DFT results

With RPBE//r2SCAN+rVV10, we obtain for the ligand transfer F* + HfCl4 → Cl* + HfFCl3, which hands Cl to a top La atom (originally bonded to 9 F) on LaF3 (0001) (1.33 nm² surface cell) (remark: r2SCAN+rVV10 missed its lab check on barriers; a higher saddle may lie on the way; a lower path may exist) a forward activation barrier starting from the adsorbed reactant of 0.26 eV, an energy of the TS referenced to the separated reactants of 0.31 eV, an energy barrier of the back reaction from the adsorbed products of 0.65 eV and an overall energy barrier, desorption included (largest energy rise from any state to any later state) of 0.31 eV.

Calculations on the etch step *ReO2 + *O → ReO3(g) (the Re is an adatom, and takes O from the terrace) on Re(0001) with 3.8 O/nm² on the terrace (1.05 nm² surface cell) with rev-vdW-DF2//r2SCAN+rVV10 (remark: not checked against measurements; a higher saddle may lie on the way) yield an activation energy of 1.01 eV and an energy barrier of the back reaction from the adsorbed products of 0.38 eV.